Calculated properties

Compound  Space group  System  Theory  ε_⊥ (normal to the (110) plane) [%]
potassium acid fluoride (KHF₂)  I4/mcm  -1.2% equibiaxial strain in (110)  LDA  0.849
GaPtCu₆  P4/mmm  -1% equibiaxial strain in (110)  PBE  1.026
beta-Sn  I41/amd  +0.5% biaxial strain in the (110) plane  PBEsol  -0.385
MnCo  P4/mmm  -1% biaxial strain in the (110) plane  PBEsol  1.004